Calculated properties

Cs$_6$Br$_3$ClF$_2$ [C2/m] by r²SCAN+rVV10 → electron mass 5° off the ab-plane normal 0.41 mₑ, effective mass of electrons in the plane perpendicular to that direction 0.40 mₑ
Cs$_4$ReO$_5$ [I4] by r²SCAN+rVV10 → ab-plane effective electron mass 4.0 mₑ, electron effective mass along c 22 mₑ
KGd$_2$NbO$_6$ [C2/m] by DFT-r2SCAN → electron m* (∥ b) 2.2 mₑ, electron mass 7° off the c-axis 12 mₑ, electron effective mass m* along a direction tilted 7° from the reciprocal axis a* 20 mₑ
C$_{15}$H$_{10}$Cl$_3$NO$_2$ [P-1] by r²SCAN+rVV10 → effective electron mass at 8° to the a direction 7.0 mₑ, electron mass 13° off the c-axis 29 mₑ
NaSrI3 [P-6] by r²SCAN+rVV10 → ab-plane effective electron mass 2.0 mₑ, electron effective mass along c 0.36 mₑ
NiTaO(PO$_4$)$_2$ [Pnma] by r²SCAN+U → electron m* (∥ b) 6.8 mₑ
RaNi2F6 [P-31m] by r²SCAN+U → ab-plane effective electron mass 28 mₑ, electron effective mass along c 19 mₑ
Y$_2$O$_3$ [P2$_1$/m] by DFT-r2SCAN → electron m* (∥ b) 0.68 mₑ, electron mass 6° off the ab-plane normal 1.0 mₑ, effective electron mass at 6° to the a direction 1.9 mₑ